Simulation summary

amorphous SiO2/HfO2 with an oxide layer of 75% Tb and 25% Po by r2SCAN (remark: a learned potential made the glass) => increase in stack thickness 2.73 Å, excess energy per cation over the crystalline oxide -0.095 eV